Calculated properties

compound & space group & method & magnetic moment per atom [Bohr magnetons per atom] \\
\hline
monoclinic Sr$_{8}$Bi$_{11}$TaO$_{38}$ & P2, no. 3 & r2SCANh & 0.00 \\